Computed values

formula & symmetry & theory & density of electronic states g(E) within roughly 0.4 eV on either side of the Fermi level [states/eV per atom] \\
\hline
Sc4ZnS2 & P21/m & DFT-LDA & 0.705 \\